Computed values

| Compound | Symmetry | Case | Theory | Remark | Result |
|---|---|---|---|---|---|
| HfO2 | Pca21 | complex formed by Sr replacing Hf and Ti replacing Hf | r2SCAN | the host may rearrange around Sr_Hf–Ti_Hf(0) | transition level ε(2−/0) measured from the VBM 0.57 eV |
| alpha-quartz SiO2 | P3221 | complex formed by C replacing O and a vacancy on the O sublattice | r2SCAN | the host may rearrange around C_O–v_O(+4); C_O–v_O(+4) may not be converged; C_O–v_O(+2) has rearranged away from the named sites; the host may rearrange around C_O–v_O(+2); a lower state of C_O–v_O(+2) may be missing; C_O–v_O(+2) may not be converged | transition level ε(2+/4+) measured from the VBM -0.52 eV |